{"formula": "gaseous ZnMe(NC4H8)⁺", "case": "doublet, cation of: methyl(pyrrolidino)zinc", "xc": "ωB97X-D3(BJ)", "Zn-C distance (center to ligand) [Å]": 1.912, "Zn-N distance [Å]": 1.940, "C-Zn-N angle [degrees]": 180}
{"formula": "gaseous ZnMe(dmae)", "case": "name: (2-dimethylaminoethoxo)(methyl)zinc", "xc": "ωB97X-D3(BJ)", "Zn-C distance (center to ligand) [Å]": 1.949, "Zn-O distance [Å]": 1.844, "Zn-N distance [Å]": 2.219, "C-Zn-N angle [degrees]": 116, "C-Zn-O angle [degrees]": 158, "N-Zn-O angle [degrees]": 86}
{"formula": "the gas-phase silylation Zn(CH3)2 + SiH4 → Zn(SiH3)(CH3) + CH4", "xc": "ωB97X-D3(BJ)", "Zn-C distance (reacting bond in the first reactant) [Å]": 1.94, "Zn-C Mayer bond order (reacting bond in the first reactant)": 1.01, "Hirshfeld charge on the Zn in the first reactant [e]": 0.48, "H-Si distance (reacting bond in the second reactant) [Å]": 1.48, "H-Si Mayer bond order (reacting bond in the second reactant)": 0.96}
{"formula": "gaseous ZnEt(NEtMe)", "case": "name: ethyl(ethylmethylamido)zinc", "xc": "ωB97X-D3(BJ)", "Zn-C distance (center to ligand) [Å]": 1.941, "Zn-N distance [Å]": 1.821, "C-Zn-N angle [degrees]": 179}